First-principles data

amorphous TaC with one Ta atom replaced by Pt, mean over sites by RPBE on r2SCAN geometries (remark: not checked against measurements; a learned potential made the glass; some hops don't start from their lowest state; only 2 sites gave a value; sites were chosen for an easy hop of the host's atom) -> binding energy to a neighboring Ta vacancy (positive = attractive) -0.16 eV
Pt on Ta's site in amorphous Ru50Ta50, mean over sites by PBEsol on r2SCAN geometries (remark: not checked against measurements; a learned potential made the glass; only 2 sites gave a value; sites were chosen for an easy hop of the host's atom) -> binding energy to a neighboring Ta vacancy (positive = attractive) 0.01 eV, jump barrier into an adjacent tantalum vacancy 1.17 eV